DFT results

According to LDA, CoPt3Si4 (Pm, No. 6) (remark: doubtful: it includes the strain energy of another functional's geometry) has an E_f of -0.74 eV atom⁻¹.